Simulation summary

| crystal | system | functional | remark | result |
|---|---|---|---|---|
| O-vacancy defect near the interface of an amorphous Al<sub>2</sub>O<sub>3</sub> film on amorphous In<sub>3</sub>GaZn<sub>2</sub>O<sub>8</sub> | 1.4 Å into the amorphous Al2O3 from interface 2, total charge +2, reaction: H in the O vacancy + H on a nearby anion → the vacancy + H2 | r2SCAN + harmonic transition-state theory | one path at one site in one model; the reactants have a lower arrangement; only H's modes are counted, with one too many at the saddle; no tunnelling; not checked against measurements | forward H/D kinetic isotope effect at 125 °C 1.9; forward H/D kinetic isotope effect at 400 °C 1.3 |
| oxygen vacancy near the GeO<sub>2</sub>/Ge(001) interface | 0.6 Å into the amorphous GeO2 from interface 1, total charge +1, reaction: among the atoms of Ge-H-Ge, a step that breaks Ge-H and forms Ge-Ge and O-H | r2SCAN + harmonic transition-state theory | one path at one site in one model; a more direct path may be much lower; may include a change elsewhere in the stack; more than one step, with one saddle converged; only H's modes are counted; no tunnelling; not checked against measurements | forward H/D kinetic isotope effect at 125 °C 2.1; forward H/D kinetic isotope effect at 400 °C 1.7 |
| N DB with two Si back bonds near the Si<sub>3</sub>N<sub>4</sub>/Al<sub>0.25</sub>Ga<sub>0.75</sub>N interfaces on the polar faces | 2.4 Å into the amorphous Si3N4 from interface 2, the N face, (000-1), of Al0.25Ga0.75N against Si3N4, total charge 0, reaction: N• + H2 → N-H + H | r2SCAN + harmonic transition-state theory | one path at one site in one model; an end point may not be fully relaxed; only H's modes are counted; no tunnelling; not checked against measurements | forward H/D kinetic isotope effect at 125 °C 4.1; forward H/D kinetic isotope effect at 400 °C 2.6 |
| regular B-N bond near the interface of h-BN on monolayer MoS2 | 1.8 Å into the h-BN from interface 1, total charge 0, reaction: among the atoms of B-N + H2, a step that breaks H-H and forms B-H and N-H | r2SCAN+rVV10 + harmonic transition-state theory | one path at one site in one model; a more direct path may be much lower; an end point may not be fully relaxed; may include a change elsewhere in the stack; only H's modes are counted; no tunnelling; not checked against measurements | forward H/D kinetic isotope effect at 125 °C 1.8; forward H/D kinetic isotope effect at 400 °C 1.9; factor by which the reverse reaction is faster with hydrogen than with deuterium at 125 °C 4.1; factor by which the reverse reaction is faster with hydrogen than with deuterium at 400 °C 2.4 |
| SiO2 on Si0.75Ge0.25(001) strained to Si | Si dangling bond (backed by two Si and one Ge, a centre of the Pb family) near the interface, 0.9 Å into the Si0.75Ge0.25 from interface 1, total charge +1, reaction: Si-H + H in a bond of the channel → bare Si + H2 | r2SCAN + harmonic transition-state theory | one path at one site in one model; the reactants have a lower arrangement; a lower spin state wasn't relaxed; only H's modes are counted; no tunnelling; the same calculation in HSE06 missed its lab check | forward H/D kinetic isotope effect at 125 °C 2.0; forward H/D kinetic isotope effect at 400 °C 1.6 |
| O-vacancy defect near the interface of an amorphous Al<sub>2</sub>O<sub>3</sub> film on amorphous InGa<sub>3</sub>Zn<sub>2</sub>O<sub>8</sub> | 2.6 Å into the amorphous InGa3Zn2O8 from interface 1, total charge +2, reaction: H in the O vacancy + H on a nearby anion → the vacancy + H2 | r2SCAN + harmonic transition-state theory | one path at one site in one model; may include a change elsewhere in the stack; only H's modes are counted; no tunnelling; not checked against measurements | forward H/D kinetic isotope effect at 125 °C 3.6; forward H/D kinetic isotope effect at 400 °C 2.3; factor by which the reverse reaction is faster with hydrogen than with deuterium at 125 °C 2.2; factor by which the reverse reaction is faster with hydrogen than with deuterium at 400 °C 2.0 |
| O-vacancy defect near the interface of an amorphous HfO<sub>2</sub> film on amorphous InGa<sub>3</sub>Zn<sub>2</sub>O<sub>8</sub> | 6.3 Å into the amorphous InGa3Zn2O8 from interface 2, total charge +2, reaction: H in the O vacancy + H on a nearby anion → the vacancy + H2 | r2SCAN + harmonic transition-state theory | one path at one site in one model; may include a change elsewhere in the stack; only H's modes are counted, with one too many at the saddle; no tunnelling; not checked against measurements | forward H/D kinetic isotope effect at 125 °C 2.0; forward H/D kinetic isotope effect at 400 °C 1.3; factor by which the reverse reaction is faster with hydrogen than with deuterium at 125 °C 1.3; factor by which the reverse reaction is faster with hydrogen than with deuterium at 400 °C 1.2 |
| Ge dangling bond back-bonded to three Ge atoms near the SiO<sub>2</sub>/Ge(001) interface | 0.7 Å into the Ge from interface 1, total charge +1, reaction: Ge-H + H on an anion → bare Ge + H2 | r2SCAN + harmonic transition-state theory | one path at one site in one model; the reactants have a lower arrangement; only H's modes are counted; no tunnelling; not checked against measurements | forward H/D kinetic isotope effect at 125 °C 3.9; forward H/D kinetic isotope effect at 400 °C 2.4 |
| regular network O atom close to the interface in model 2 of amorphous SiO<sub>2</sub> on amorphous InGaZnO<sub>4</sub> | 3.4 Å into the amorphous InGaZnO4 from interface 2, total charge +1, reaction: O-H → H on another O, sought towards the channel's middle | r2SCAN + harmonic transition-state theory | one path at one site in one model; only H's modes are counted; no tunnelling; not checked against measurements | forward H/D kinetic isotope effect at 125 °C 3.8; forward H/D kinetic isotope effect at 400 °C 2.4 |
| SiO2 on Si(110) | Si dangling bond (backed by three Si, a centre of the Pb family) near the interface, 0.9 Å into the Si from interface 1, total charge 0, reaction: Si• + HCl → Si-Cl + H | r2SCAN + harmonic transition-state theory | one path at one site in one model; the released atom ends up bonded, not free; only H's modes are counted; no tunnelling; not checked against measurements | forward H/D kinetic isotope effect at 125 °C 3.6; forward H/D kinetic isotope effect at 400 °C 2.2; factor by which the reverse reaction is faster with hydrogen than with deuterium at 125 °C 3.2; factor by which the reverse reaction is faster with hydrogen than with deuterium at 400 °C 2.0 |
| Si<sub>4</sub>O<sub>5</sub>N<sub>2</sub>/Si(001) interface | Si dangling bond (backed by three Si, a model of the Pb1 centre) near the interface, 1.0 Å into the Si from interface 2, total charge +1, reaction: Si-H + H on an anion → bare Si + H2 | r2SCAN + harmonic transition-state theory | one path at one site in one model; the H2 is bound to the site; only H's modes are counted; no tunnelling; the same calculation in HSE06 missed its lab check | forward H/D kinetic isotope effect at 125 °C 3.0; forward H/D kinetic isotope effect at 400 °C 2.1 |
| O-vacancy defect near the interface of an amorphous HfO<sub>2</sub> film on amorphous In<sub>2</sub>O<sub>3</sub> | 1.6 Å into the amorphous In2O3 from interface 2, total charge +1, reaction: H in the O vacancy → the vacancy + H on a nearby anion | r2SCAN + harmonic transition-state theory | one path at one site in one model; may include a change elsewhere in the stack; only H's modes are counted; no tunnelling; not checked against measurements | forward H/D kinetic isotope effect at 125 °C 1.6; forward H/D kinetic isotope effect at 400 °C 1.5 |